{"compound": "ordered Hf0.5Zr0.5Se2", "space_group": "I-4m2", "method": "r²SCAN", "bulk modulus [GPa]": 47}
{"compound": "SnZrO4", "space_group": "Cmmm", "method": "MACE-MPA-0 (machine-learned potential)", "minimum optical phonon frequency ω_min at the Γ point (imaginary modes negative) [1/cm]": 115.9}